When Al3As4In3Sb2 (space group P3m1, #156) is calculated with HSE06 (remark: without LO-TO splitting), the maximum zone-center phonon frequency (no LO-TO splitting) is 371 cm⁻¹.
We ran PBEsol on AuPd2Zr (space group I4/mmm, #139) (at 5 GPa) and found that its V/N is 16 Å³ per atom.
We ran HSE06 on Si5Tl6 (space group R-3c, #167) and found that its bulk modulus B is 48 GPa.
We ran r2SCAN on GaNbO6Pb2 (space group P4/mmm, #123) (remark: doubtful) and found that its conduction-band effective mass is 0.45 mₑ.
We ran PBEsol on BeCa3N2O (space group P4/mmm, #123) and found that its V/N is 14 Å³ per atom.
When BrCs2F2I (space group I4mm, #107) is calculated with TPSS, the calculated bandgap is 2.4 eV.
We ran evGW0@PBEsol on Al2InN6Sc3 (space group P3m1, #156) and found that its calculated bandgap is 1.6 eV.
We ran PET-OMAD-S (machine-learned potential) on Al2As3In (space group Pmn21, #31) and found that its Hill shear modulus is 31.37 GPa, its polycrystalline Young's modulus (Hill) is 80.50 GPa, its Poisson's ratio (Voigt–Reuss–Hill average) is 0.283, its empirical-model Hv is 4.737 GPa, its polycrystalline P-wave velocity is 4.832 km s⁻¹ and its S-wave velocity of the polycrystalline material is 2.658 km s⁻¹.
We ran r2SCAN on AgBr6Fr2Lu (space group Fm-3m, #225) (+0.75% strain applied along the [110] axis) and found that its lowest zone-center optical phonon frequency (negative if imaginary) is 24.10 cm⁻¹, its mean high-frequency relative permittivity is 3.429 and its directionally averaged long-wavelength refractive index is 1.852.
When AgBiS (space group Pnma, #62) (at the lattice parameters of AgSbS) is calculated with PBEsol, the density of electronic states g(E) within roughly 0.4 eV on either side of the Fermi level is 0.135 states/eV per atom.
We ran r2SCAN on Sn3Si7 (space group I-4m2) (at 0.5 GPa) (remark: without LO-TO splitting) and found that its maximum zone-center phonon frequency (no LO-TO splitting) is 469 cm⁻¹.
We ran PBE0 on MgPb2SSe2 (space group P-3m1, #164) and found that its calculated minimum vertical band gap is 1.708 eV.
We ran HSE06 on CdF6Tl2Zn (space group P4/mmm, #123) (biaxial ε∥ = +1.2%, (001) plane) and found that its V/N is 16 Å³ per atom.
When Ga4S3Te (space group P3m1, #156) (biaxial ε∥ = -0.75%, (0001) plane) is calculated with rVV10, the energy relative to the unstrained structure is 0.947 meV/atom and the average in-plane stress (σxx + σyy)/2 (tensile > 0) is -0.833 GPa.
We ran MN15-L on BaCdSr2Te4 (space group Cmmm, #65) and found that its conduction-band effective mass is 0.20 mₑ.
When Mg2N4SiSn (space group I-42m, #121) is calculated with HSE06, the calculated bandgap is 2.7 eV.
When Cu3Nb (space group Pm-3m, #221) is calculated with SevenNet-0 (machine-learned potential) (remark: without LO-TO splitting), the maximum zone-center phonon frequency (no LO-TO splitting) is 226 cm⁻¹.
When C2NbTaV2 (space group P3m1, #156) is calculated with r2SCAN, the phonon-limited basal-plane resistivity at 300 K is 27.13 uOhm cm, the phonon-induced electrical resistivity in the c direction at 300 K is 23.18 uOhm cm, the e-ph coupling constant is 0.194 and the electronic mean free path at T = 300 K is 10.99 nm.
We ran PET-OMAD-S (machine-learned potential) on Al5AsGaP5 (space group Cm, #8) and found that its formation energy per atom is -0.5 eV per atom.
We ran HSE06 on AlLaPt2 (space group R-3m, #166) and found that its lowest zone-center optical phonon frequency (negative if imaginary) is 89.58 cm⁻¹.
When GeS4Sb2 (space group R-3m, #166) (biaxial ε∥ = -1%, (0001) plane) is calculated with r²SCAN+rVV10, the V/N is 23 Å³ per atom.
When BeBr2Cl2Cu2 (space group Fmm2, #42) is calculated with PBEsol, the polycrystalline P-wave velocity is 3.491 km s⁻¹, the S-wave velocity of the polycrystalline material is 1.837 km s⁻¹ and the θD from elastic constants is 221.3 K.
When B2 CuTi (at the lattice parameters of TiRu) is calculated with PBEsol (remark: without LO-TO splitting), the maximum zone-center phonon frequency (no LO-TO splitting) is 203 cm⁻¹.
When COZr2 (space group R-3m, #166) is calculated with r²SCAN+SOC, the resistivity–mean free path product in the basal plane is 9.611 10⁻¹⁶ Ω m² and the product of resistivity and electron mean free path along the c direction is 30.40 10⁻¹⁶ Ω m².